DFT results

1. c-Si, pair made of nitrogen at a substitutional site and a lattice vacancy (N_{Si}–V_{Si}), spin-polarized, total moment 1 μB at charge state 0 and 0 μB at charge state -1: DFT-HSE06 (remark: the spin is unsure) trap level Et − Ev (0/-) 0.79 eV, trap depth Ec − Et (0/-) 0.35 eV
2. the gas-phase ion-pair formation e⁻ + GaFI2 → GaI2⁺ + F⁻ + e⁻: CCSD(T)//ωB97X-D3(BJ) (remark: not checked against measurements) 0 K thermochemical threshold energy 9.13 eV
3. vacuum-separated Hf0.5Zr0.5O2 (101) slab containing 8 cation planes and constructed from the non-centrosymmetric orthorhombic structure (space group Pca2_1), polar c axis, layer-by-layer Hf/Zr ordering, coverage of 2 H2O on each face with 1 H⁺ relocated from the positive to the negative face, both per 37 Å²: r2SCAN+rVV10 (remark: not checked against measurements) ECoN in cation layer 1 (numbered from the positive face of the polarization) 5.3, ECoN in cation layer 2 (numbered from the positive face of the polarization) 6.6, ECoN in cation layer 3 (numbered from the positive face of the polarization) 6.8, ECoN in cation layer 4 (numbered from the positive face of the polarization) 6.8, ECoN in cation layer 5 (numbered from the positive face of the polarization) 6.8, ECoN in cation layer 6 (numbered from the positive face of the polarization) 6.8
4. the reaction MoO2(CH3)F* + H* → MoO2F* + CH4* on Mo(110): harmonic transition-state theory on rev-vdW-DF2 (remark: this method missed its lab check on barriers; the saddle is only one stage's, and another may be higher; DFT didn't follow the whole path) log10 of the forward rate constant in s⁻¹ at 200 °C, per site at unit coverages 5.5, log10 of the forward rate constant in s⁻¹ at 300 °C, per site at unit coverages 7.0, log10 of the forward rate constant in s⁻¹ at 400 °C, per site at unit coverages 8.0, log10 kb (s⁻¹ per site, unit coverages) at 300 °C 5.7
5. gaseous In(OAc), name: (acetato)indium: r2SCAN-D4//ωB97X-D3(BJ) (remark: not checked against measurements) IP_vert 8.71 eV, first adiabatic ionization energy 8.59 eV, EA (vertical) 0.30 eV, EA_adiab 0.34 eV, E(neutral) − E(anion) at the anion's equilibrium geometry 0.52 eV
6. interstitial O in a stack of monoclinic HfO2(001) between TaC(001) electrodes, 2.1 Å from the electrode's outer plane at interface 2, 7.5×10¹³ per cm²: LAK (remark: one site in one model) defect-to-electrode electron transfer (Bader charge analysis) -0.68, atoms-in-molecules (AIM) net charge on the oxygen atom -1.34 e
7. fluorite-type CoSi2 [Fm-3m, No. 225], cobalt monovacancy (V_{Co}): RPBE (remark: not checked against measurements) relaxation volume ΔV_rel -4.8 Å^3, strain derivative of the formation energy under tensile biaxial strain in the (001) plane 39 meV/%, strain coefficient of the formation energy for uniaxial stress along [100], tension positive 12 meV/%
8. clean (0001) facet of Ru, reaction Ru(cymene)(chd) → C16H21Ru* + H* (by C-H scission; Ru(cymene)(chd) = (1,3-cyclohexadiene)(p-cymene)ruthenium) at a full inhibitor layer of bis(dimethylamino)dimethylsilane (bound by SiMe2(NMe2)2 → SiC6H17N2* + ½ H2; 1.9 per nm²), 1.57 nm² periodic slab, gas held at 10 Pa: transition-state theory on rev-vdW-DF2//r2SCAN+rVV10 (remark: not checked against measurements; an unconfirmed saddle; the inhibitors move aside, over an unknown barrier; with estimated vibrations) Arrhenius activation energy for reaction from the adsorbed state (250 °C) 1.94 eV, lg(k/s⁻¹) for the reaction starting from the adsorbed state, 250 °C -6.4, common logarithm of the rate coefficient for the reverse process (per second) at 250 °C 7.9, log10 γ (γ = reaction probability per collision) at 250 °C -20.3